DFT results

La₃Rh₂Ag₂Si₄ (space group Immm, #71) by r²SCAN → La 5d electron count per atom (filled states) 2.2, La 5d-band center vs. EF (occupied states) -2.41 eV, La 4f electron count per atom (filled states) 0.2, La 4f-band center vs. EF (occupied states) -2.01 eV, Rh 4d electron count per atom (filled states) 8.3, Rh 4d-band center vs. EF (occupied states) -3.30 eV
CaNi3AlB (space group P6/mmm) by r²SCAN → worst-axis resistivity scaling figure of merit ρ0 × λ 19.2 ×10⁻¹⁶ Ω m²
Pd2SnBi (space group Pmmn) by r²SCAN → NN Pd–Sn separation 2.71 angstrom, NN Pd–Bi separation 2.85 angstrom
NbSeS (space group P-3m1, #164) by r2SCAN+rVV10 → density of states at the Fermi energy 0.39 per eV per atom
ZrVAs (space group Pnma, #62) by r²SCAN → Zr 4d electron count per atom (filled states) 3.3, Zr 4d-band center vs. EF (occupied states) -2.57 eV, V 3d electron count per atom (filled states) 4.0, V 3d-band center vs. EF (occupied states) -1.84 eV, As 4s electron count per atom (filled states) 1.5, As 4s-band center vs. EF (occupied states) -12.40 eV
NaCrSeS (space group R3m, #160) by r²SCAN → m(Cr) 2.87 Bohr magnetons, m(Se) -0.10 Bohr magnetons, m(S) -0.06 Bohr magnetons
MoFeNiRh (space group I-4m2, #119) by r²SCAN → electric field gradient (EFG) Vzz at nickel nuclei -0.16 ×10²¹ V/m², Ni-site field-gradient asymmetry parameter 0.00, magnitude of CQ(Ni) 0.633 MHz, frequency of the uppermost Ni NQR line 0.316 MHz, electric field gradient (EFG) Vzz at rhodium nuclei -1.15 ×10²¹ V/m², Rh-site field-gradient asymmetry parameter 0.00
PbFeCr₂F₈ (space group P-1, #2) by r2SCAN+U → magnitude of CQ(Cr) 4.41 MHz, frequency of the uppermost Cr NQR line 2.22 MHz
Tl₃U₃NpS₈ (space group R-3m, #166) by r2SCAN+rVV10 → net magnetization 0.33 T, spin polarization of the density of states at the Fermi level 100 %
K₂BaSnTe₄ (space group I-42m, #121) by r2SCAN+rVV10 → density of states effective mass for electrons 0.39 m₀, 300 K effective density of conduction-band states NC 6.1e+18 per cm³, spacing of the two lowest CBs 1.57 eV, hole effective mass 0.92 m₀, valence band DOS mass 1.2 m₀, valence band effective density of states Nv at 300 K 3.2e+19 per cm³
HfPd₅ (space group Cmmm, #65) by r²SCAN → worst-axis resistivity scaling figure of merit ρ0 × λ 21.1 ×10⁻¹⁶ Ω m²
Rh₄Pt₄Sn (space group I4/mmm, #139) by r²SCAN → average partial charge on rhodium by Bader partitioning 0.01 e, average partial charge on platinum by Bader partitioning -0.29 e, average partial charge on tin by Bader partitioning 1.14 e